Simulation summary

crystal  symmetry  functional  remark  maximum zone-center phonon frequency (no LO-TO splitting) [1/cm]
Hf4ZrRh  P4/mmm  PBEsol  without LO-TO splitting  162
SrCa2CuSi2O8  P-3m1  MACE-MPA-0 (machine-learned potential)  without LO-TO splitting  986
Au3BiTe4  I4/mmm  PET-MAD-S 1.6 (machine-learned potential)  without LO-TO splitting  136
BaYSe2Cl  P4/mmm  PBEsol  without LO-TO splitting  348
Cd2HgS2Te  I-4m2  Stillinger-Weber (force field)  without LO-TO splitting  354
Sn3SeTe2  P-3m1  vdW-DF3-opt2  without LO-TO splitting  141
CuAuSn6  R-3  SevenNet-0 (machine-learned potential)  without LO-TO splitting  167
Fe3Co3Ni2  P4mm  MACE-MPA-0 (machine-learned potential)  without LO-TO splitting  252
YCuO3  R-3c  SevenNet-0 (machine-learned potential)  without LO-TO splitting  540
CoNi3Fe4  R3m  MACE-MPA-0 (machine-learned potential)  without LO-TO splitting  253
NbAl4  I4/m  PET-MAD-S 1.6 (machine-learned potential)  without LO-TO splitting  327
ordered In0.875Al0.125Sb  Pmm2  PET-OMAD-S (machine-learned potential)  doubtful: this method may have relaxed the cell to another structure than the given one; without LO-TO splitting  152